DFT results

otherwise hydrogen-covered germanium (111) surface, reaction F* + H* → HF(g) (recombinative desorption) at two neighbouring top atoms (Ge-F and Sn-H), surface supercell of 1.25 nm²
functional: transition-state theory on RPBE//r2SCAN+rVV10
remark: r2SCAN+rVV10 missed its lab check on barriers
log₁₀ of the first-order rate constant for barrier crossing at 300 °C, in s⁻¹: 1.4
log₁₀ of the first-order rate constant for barrier crossing at 400 °C, in s⁻¹: 3.2
log₁₀ of the first-order rate constant for barrier crossing at 500 °C, in s⁻¹: 4.4

pristine Pt(111) surface, reaction N2H4 → NHNH2* + H* (dissociative adsorption), surface supercell of 1.07 nm²
functional: transition-state theory on rev-vdW-DF2//r2SCAN+rVV10
remark: r2SCAN+rVV10 missed its lab check on barriers; its electronic state is in doubt
log10(k/s⁻¹) from the adsorbed state at 100 °C: 2.5
log10(k/s⁻¹) from the adsorbed state at 200 °C: 4.5
log10(k/s⁻¹) from the adsorbed state at 300 °C: 5.7
log10(k/s⁻¹) from the adsorbed state at 400 °C: 6.6

Si0.5Ge0.5(100), with OH on each dimer's Si and H on its Ge, on alternate sides of the row, etch step (*GeH)(*Si)2Si(OH) + H2O(g) + H2O(g) → (*Si)2Si(OH)2 + *GeH2 + H2O(g) (H2O breaking the Si-Ge dimer bond, with a second H2O as the proton's relay), at the Si that starts bonded to O at 1.66, Si at 2.35, Si at 2.36 and Ge at 2.47 Å, whose 2.47 Å bond breaks, 1.22 nm² cell
functional: transition-state theory on RPBE//r2SCAN+rVV10
remark: r2SCAN+rVV10 missed its lab check on barriers; one random arrangement of the alloy
log10(k/s⁻¹) for barrier crossing from the adsorbed state at 25 °C: -11.4
log10(k/s⁻¹) for barrier crossing from the adsorbed state at 250 °C: -1.9
log10(k/s⁻¹) for barrier crossing from the adsorbed state at 600 °C: 3.2

α-cristobalite SiO2(101) with a single-silanol density of 4.9 nm⁻², reaction La-O-H* + TiCl4 → La-O-TiCl3* + HCl (next cycle's ligand exchange; following O-H* + LaCp3 → O-La(C5H5)2* + CpH and then O-La(C5H5)2* + H2O → O-La(C5H5)(OH)* + CpH and then O-La(C5H5)(OH)* + H2O → O-La(OH)2* + CpH; the grafted La is bonded to two O and two OH of the surface), simulation cell of area 1.63 nm²
functional: transition-state theory on rev-vdW-DF2//r2SCAN+rVV10
remark: r2SCAN+rVV10 missed its lab check on barriers; a lower path may exist; the products lie above the transition state; the starting surface has a lower form
log10(k/s⁻¹) from the adsorbed state at 100 °C: 5.7
log10(k/s⁻¹) from the adsorbed state at 200 °C: 7.3
log10(k/s⁻¹) from the adsorbed state at 300 °C: 8.3
log10(k/s⁻¹) from the adsorbed state at 400 °C: 9.0

otherwise hydrogen-covered InN(0001) surface, reaction SiH2(g) + NH2* → NH(SiH3)* (insertion in a surface bond) at a surface In atom, 3/4 ML H, with an H-terminated In neighbour, 1.30 nm² supercell
functional: transition-state theory on r2SCAN+rVV10
remark: not checked against measurements; a higher saddle may lie on the way; the surface rearranged as it relaxed
log10(k/s⁻¹) from the adsorbed state at 400 °C: -9.5
log10(k/s⁻¹) from the adsorbed state at 550 °C: -5.2
log10(k/s⁻¹) from the adsorbed state at 700 °C: -2.2

Ge(100)-(2×1), with one F on each dimer atom, etch step (*Ge)2(*GeF)GeF + HF(g) → (*Ge)2GeF2 + *GeHF (HF breaking the Ge-Ge dimer bond), 1.28 nm² cell
functional: transition-state theory on HSE06-D3(BJ)//r2SCAN+rVV10
remark: r2SCAN+rVV10 missed its lab check on barriers
log10(k/s⁻¹) for barrier crossing from the adsorbed state at 25 °C: -10.5
log10(k/s⁻¹) for barrier crossing from the adsorbed state at 250 °C: -0.6
log10(k/s⁻¹) for barrier crossing from the adsorbed state at 600 °C: 4.7

clean AlAs(001)-c(4×4)β, reaction PH2C(CH3)3(g) → PHC(CH3)3* + H* (dissociative adsorption) at the two atoms of one dimer (bare As and bare As), the dimer is the middle one of its block, 1.28 nm² cell
functional: transition-state theory on HSE06-D3(BJ)//r2SCAN+rVV10
remark: r2SCAN+rVV10 missed its lab check on barriers
log10(k/s⁻¹) from the adsorbed state at 400 °C: -0.9
log10(k/s⁻¹) from the adsorbed state at 550 °C: 1.7
log10(k/s⁻¹) from the adsorbed state at 700 °C: 3.4

β-Ga2O3(010), hydroxylated, terminal OH 5.8 nm⁻², bridging OH 5.8 nm⁻², reaction O-In(acac)2* + H2O → O-In(OH)(acac)* + Hacac (co-reactant's ligand exchange; following O-H* + In(acac)3 → O-In(acac)2* + Hacac; the grafted In is bonded to one O and two OH of the surface), surface supercell of 1.37 nm²
functional: transition-state theory on ωB97M-V//r2SCAN+rVV10
remark: r2SCAN+rVV10 missed its lab check on barriers; a higher saddle may lie on the way; a lower path may exist; the barrier may be largely the molecule's release from another site; the reference surface relaxed to a lower form
log10(k/s⁻¹) from the adsorbed state at 400 °C: 0.7

clean (110) surface of GaAs, reaction WF6 → WF5* + F* (dissociative adsorption), surface supercell of 1.35 nm²
functional: transition-state theory on rev-vdW-DF2//r2SCAN+rVV10
remark: r2SCAN+rVV10 missed its lab check on barriers
log10(k/s⁻¹) from the adsorbed state at 300 °C: 6.5
log10(k/s⁻¹) from the adsorbed state at 400 °C: 7.4

amorphous Si2N2O surface bearing 1.7 NH2 groups, 3.4 OH groups and 3.4 NH groups per square nanometer, etch step (*NH)2(*O)Si(OH) + H2O(g) + H2O(g) → (*NH)2Si(OH)2 + *OH + H2O(g) (H2O breaking the Si-O back bond, with a second H2O as the proton's relay), 1.18 nm² slab cell, reaction at the Si with starting bonds of 1.62 and 1.66 Å to O and 1.70 and 1.73 Å to N, of which the 1.66 Å one is cleaved
functional: transition-state theory on RPBE//r2SCAN+rVV10
remark: r2SCAN+rVV10 missed its lab check on barriers; its edge-sharing tetrahedra may be unusually reactive; one patch of a glass that a learned potential made; one site of one small amorphous model; the surface is metastable, as it has a lower form
log10(k/s⁻¹) for barrier crossing from the adsorbed state at 25 °C: -31.2
log10(k/s⁻¹) for barrier crossing from the adsorbed state at 250 °C: -12.8
log10(k/s⁻¹) for barrier crossing from the adsorbed state at 600 °C: -3.1

fluorinated bixbyite Y2O3(111) at 9.3 F/nm², etch step *YF3 + *O + HF(g) + H2O(g) → *YF3-F + *O-H + H2O(g) (HF splitting its H-F bond over YF3 and O, with H2O as the proton's relay), in-plane cell area of 1.94 nm²
functional: transition-state theory on RPBE//r2SCAN+rVV10
remark: not checked against measurements; the surface has many forms, and lower ones may exist
log10(k/s⁻¹) for barrier crossing from the adsorbed state at 25 °C: -7.1
log10(k/s⁻¹) for barrier crossing from the adsorbed state at 250 °C: 1.3
log10(k/s⁻¹) for barrier crossing from the adsorbed state at 600 °C: 5.7

bare wurtzite ZnO(10-10), reaction ZrCl4 → ZrCl3* + Cl* (dissociative adsorption), simulation cell of area 1.34 nm²
functional: transition-state theory on HSE06-D3(BJ)//r2SCAN+rVV10
remark: r2SCAN+rVV10 missed its lab check on barriers
log10(k/s⁻¹) from the adsorbed state at 100 °C: 7.4
log10(k/s⁻¹) from the adsorbed state at 200 °C: 8.6
log10(k/s⁻¹) from the adsorbed state at 300 °C: 9.4
log10(k/s⁻¹) from the adsorbed state at 400 °C: 9.9

pristine Cu(110) surface, reaction WCl5 → WCl4* + Cl* (dissociative adsorption), surface supercell of 1.08 nm²
functional: transition-state theory on r2SCAN+rVV10
remark: this method missed its lab check on barriers
log10(k/s⁻¹) from the adsorbed state at 100 °C: 10.4
log10(k/s⁻¹) from the adsorbed state at 200 °C: 10.9
log10(k/s⁻¹) from the adsorbed state at 300 °C: 11.2
log10(k/s⁻¹) from the adsorbed state at 400 °C: 11.4

bare InAs(110), reaction ZnEt2 → ZnEt* + Et* (dissociative adsorption), 1.57 nm² cell
functional: transition-state theory on HSE06-D3(BJ)//r2SCAN+rVV10
remark: r2SCAN+rVV10 missed its lab check on barriers
log10(k/s⁻¹) from the adsorbed state at 100 °C: 8.1
log10(k/s⁻¹) from the adsorbed state at 200 °C: 9.0
log10(k/s⁻¹) from the adsorbed state at 300 °C: 9.6
log10(k/s⁻¹) from the adsorbed state at 400 °C: 10.0

diamond(001)-2×1 with the rest of the surface covered by H, reaction F* + H* → HF(g) (recombinative desorption) at the two atoms of one dimer (C-F and C-H), surface supercell of 1.01 nm²
functional: transition-state theory on r2SCAN+rVV10
remark: this method missed its lab check on barriers
log₁₀ of the first-order rate constant for barrier crossing at 700 °C, in s⁻¹: -2.0
log₁₀ of the first-order rate constant for barrier crossing at 900 °C, in s⁻¹: 0.9
log₁₀ of the first-order rate constant for barrier crossing at 1100 °C, in s⁻¹: 3.0

Si(111)-2×2 with adatoms, otherwise clean, reaction F* + H* → HF(g) (recombinative desorption) at an adatom and the nearest rest atom (Si-F and Si-H), surface supercell of 1.54 nm²
functional: transition-state theory on r2SCAN+rVV10
remark: this method missed its lab check on barriers; the products lie above the transition state
log₁₀ of the first-order rate constant for barrier crossing at 400 °C, in s⁻¹: -7.2
log₁₀ of the first-order rate constant for barrier crossing at 600 °C, in s⁻¹: -2.5
log₁₀ of the first-order rate constant for barrier crossing at 800 °C, in s⁻¹: 0.5
log₁₀ of the first-order rate constant for barrier crossing at 1000 °C, in s⁻¹: 2.6

Ti(0001) with 7.6 F per nm² on its terrace, etch step *TiF2 + *F → TiF3(g) (the Ti is an adatom, and takes F from the terrace), 1.19 nm² cell
functional: transition-state theory on RPBE//r2SCAN+rVV10
remark: not checked against measurements; a higher saddle may lie on the way; its electronic state is in doubt; r2SCAN+rVV10's magnetism here may be an artefact; the products lie above the transition state
log10 of the barrier-crossing rate constant in s⁻¹ at 25 °C: 1.1
log10 of the barrier-crossing rate constant in s⁻¹ at 250 °C: 6.4
log10 of the barrier-crossing rate constant in s⁻¹ at 600 °C: 9.2

non-crystalline Si3N4 with areal densities of 4.3 fluorine atoms/nm² and 4.3 NH groups/nm², etch step (*N)2(*NH)SiF + HF(g) + HF(g) → (*N)(*NH)SiF2 + *NH + HF(g) (HF breaking the Si-N back bond (to *N), with a second HF as the proton's relay), Si site with initial bond lengths Si-F 1.59 Å and Si-N 1.69, 1.80, 1.84 Å, breaking the 1.80 Å bond, 1.16 nm² cell
functional: transition-state theory on RPBE//r2SCAN+rVV10
remark: r2SCAN+rVV10 missed its lab check on barriers; its edge-sharing tetrahedra may be unusually reactive; one patch of a glass that a learned potential made; one site of one small amorphous model; the surface is metastable, as it has a lower form
log10(k/s⁻¹) for barrier crossing from the adsorbed state at 25 °C: -12.9
log10(k/s⁻¹) for barrier crossing from the adsorbed state at 250 °C: -2.4
log10(k/s⁻¹) for barrier crossing from the adsorbed state at 600 °C: 3.1

otherwise clean GaSb(110), reaction CH3* + H* → CH4(g) (recombinative desorption) at two bonded surface atoms (Ga-CH3 and Sb-H), 1.58 nm² cell
functional: transition-state theory on r2SCAN+rVV10
remark: this method missed its lab check on barriers
log₁₀ of the first-order rate constant for barrier crossing at 400 °C, in s⁻¹: 3.1
log₁₀ of the first-order rate constant for barrier crossing at 550 °C, in s⁻¹: 4.9
log₁₀ of the first-order rate constant for barrier crossing at 700 °C, in s⁻¹: 6.1

clean AlN(000-1)-(2×2) surface with Al adatoms, reaction AlCl3(g) → AlCl2* + Cl* (dissociative adsorption; AlCl2 goes to the N rest atom and Cl to the Al adatom) at an adatom and the nearest rest atom (bare Al and bare N), simulation cell of area 1.00 nm²
functional: transition-state theory on r2SCAN+rVV10
remark: this method missed its lab check on barriers
log10(k/s⁻¹) from the adsorbed state at 1100 °C: 11.3
log10(k/s⁻¹) from the adsorbed state at 1350 °C: 11.6
log10(k/s⁻¹) from the adsorbed state at 1600 °C: 11.8

bare Al(111), reaction OH* → O* + H* (ligand's decomposition on a metal; following H2O → OH* + H), 1.10 nm² cell
functional: transition-state theory on r2SCAN+rVV10
remark: not checked against measurements
log₁₀ of the first-order rate constant for barrier crossing at 100 °C, in s⁻¹: 3.2
log₁₀ of the first-order rate constant for barrier crossing at 200 °C, in s⁻¹: 5.3
log₁₀ of the first-order rate constant for barrier crossing at 300 °C, in s⁻¹: 6.7
log₁₀ of the first-order rate constant for barrier crossing at 400 °C, in s⁻¹: 7.6

fluorinated α-Al2O3(0001), with 10.2 F per nm², ligand transfer F* + AlCl2(CH3) → Cl* + AlFCl(CH3), which hands Cl to a top Al atom (originally bonded to 2 O and 2 F), 1.37 nm² cell
functional: transition-state theory on r2SCAN+rVV10
remark: this method missed its lab check on barriers; a higher saddle may lie on the way; a lower path may exist; the products lie above the transition state; the starting site has a lower form
log10(k/s⁻¹) from the adsorbed state at 150 °C: 4.9
log10(k/s⁻¹) from the adsorbed state at 250 °C: 6.4
log10(k/s⁻¹) from the adsorbed state at 350 °C: 7.4

hydroxyl-covered (0001) face of hexagonal La2O3 with an areal density of 10.0 OH nm⁻², reaction O-La(iPrCp)2* + H2O → O-La(iPrCp)(OH)* + iPrCpH (co-reactant's ligand exchange; following O-H* + La(iPrCp)3 → O-La(iPrCp)2* + iPrCpH; the grafted La is bonded to one O and two OH of the surface), surface supercell of 1.20 nm²
functional: transition-state theory on rev-vdW-DF2//r2SCAN+rVV10
remark: r2SCAN+rVV10 missed its lab check on barriers; the barrier may be largely the molecule's release from another site; the products lie above the transition state
log10(k/s⁻¹) from the adsorbed state at 300 °C: 8.1
log10(k/s⁻¹) from the adsorbed state at 400 °C: 8.8

surface-fluorinated monoclinic HfO2(-111) (F coverage: 18.3 atoms/nm²), ligand transfer F* + TiCl4 → Cl* + TiFCl3, which hands Cl to a top Hf atom (originally bonded to 5 F and 3 O; already with 2 Cl in place of as many F; already 2.8 Å from its original site), cell area 1.31 nm²
functional: transition-state theory on ωB97M-V//r2SCAN+rVV10
remark: r2SCAN+rVV10 missed its lab check on barriers; a higher saddle may lie on the way; a ligand has nearly transferred in the adsorbed state; a lower path may exist; the barrier may be largely the molecule's release from another site; the starting surface has a lower form; the surface is metastable, as it has a lower form
log10(k/s⁻¹) from the adsorbed state at 150 °C: -6.8
log10(k/s⁻¹) from the adsorbed state at 250 °C: -3.2
log10(k/s⁻¹) from the adsorbed state at 350 °C: -0.7